DFT results

We ran RPBE//r2SCAN+rVV10 on the reaction Mo(NtBu)2(NMe2)2 → Mo(NtBu)(NMe2)2* + NtBu* (Mo(NtBu)2(NMe2)2 = bis(tert-butylimido)bis(dimethylamido)molybdenum) on clean Mo(110) surface (simulation cell cross-section 1.54 nm²) (remark: not checked against measurements) and found that its ΔE_rxn (separated reactants → adsorbed products) is -1.39 eV.
We ran r2SCAN+rVV10//rev-vdW-DF2 on the reaction SiCl2SiCl3* → SiCl3* + SiCl2* on Si-terminated C54-TiSi2(111) precovered with 8.8 Si per nm² (cell cross-section 1.36 nm^2) (remark: not checked against measurements) and found that its reaction energy with each species adsorbed separately is -0.38 eV.
We ran r2SCAN+rVV10//rev-vdW-DF2 on the reaction cyclo[C(C(CH2)(CH3))CHCHC(CH3)CHCH]* → cyclo[C(C(CH2)2)CHCHC(CH3)CHCH]* + H* on Ru(10-15) (remark: not checked against measurements) and found that its reaction energy with each species adsorbed separately is -0.47 eV.
We ran r2SCAN+rVV10 on the reaction [C4H9S]* + MoCl5 → Cl* + [C4H9S]MoCl4 at a full inhibitor layer of butanethiol (bound by BuSH → C4H9S* + H*; 0.7 per nm²) on dried amorphous SiO2, with strained, exposed Si and 1.4 free OH per nm² (1.45 nm² cell) (remark: not checked against measurements; one patch of a glass that a learned potential made; the slab has a lower form) and found that its ΔE_rxn (separated reactants → adsorbed products) is -1.03 eV and its reaction energy from the separated reactants to the separated products is -0.37 eV.
When Zn(C2H5)_ads + IrF6_ads → Zn(C2H5)F_ads + IrF5_ads over Ir(111) is calculated with r2SCAN+rVV10//rev-vdW-DF2 (remark: this method puts whole depositions too far uphill), the reaction energy with each species adsorbed separately is -1.09 eV.
When the reaction MoF5* + SiCl3* → MoF4* + SiCl3F* on Si-terminated hexagonal MoSi2(10-11) is calculated with r2SCAN+rVV10//rev-vdW-DF2 (remark: this method puts whole depositions too far uphill; the surface itself rearranges), the reaction energy with each species adsorbed separately is -0.15 eV.
We ran rev-vdW-DF2 on the reaction C6H6* → cyclo[CCHCHCHCHCH]* + H* on N/Ti-terminated TiN(100) (remark: not checked against measurements) and found that its reaction energy with each species adsorbed separately is 1.14 eV.
We ran r2SCAN+rVV10 on the etch step (*Si)SiCl3 + Cl2(g) → *SiCl + SiCl4(g) (Cl2 breaking the last Si-Si back bond; once the site has reacted with 2 HCl) on Si(100)-(2×1), with one H on each dimer atom (1.18 nm² cell) (remark: not checked against measurements; a ligand bridges two atoms, which the equation doesn't show; other bonds change too) and found that its reaction energy from the separated reactants to the separated products is -1.25 eV.
When SiO* dissociation to O* and Si* on the Rh(111) surface is calculated with optB88-vdW//rev-vdW-DF2 (remark: not checked against measurements), the reaction energy with each species adsorbed separately is 0.37 eV.
We ran r2SCAN+rVV10//rev-vdW-DF2 on the reaction CH3O* → HCHO* + H* on Ru/Si-terminated CsCl-type RuSi(110) (remark: not checked against measurements) and found that its reaction energy with each species adsorbed separately is 0.56 eV.
We ran r2SCAN+rVV10//rev-vdW-DF2 on the decomposition of chemisorbed or physisorbed HfNCl2 to surface-bound HfNCl and Cl on Hf/N-terminated HfN(100) (remark: this method puts whole depositions too far uphill; the program warned about an electronic state) and found that its reaction energy with each species adsorbed separately is 0.33 eV.
When the reaction TaCl5 → TaCl4* + Cl* on clean W(110) surface (simulation cell cross-section 1.13 nm²) is calculated with RPBE//r2SCAN+rVV10 (remark: not checked against measurements), the energy change from isolated reactants to adsorbed products, surface annealed is -2.96 eV.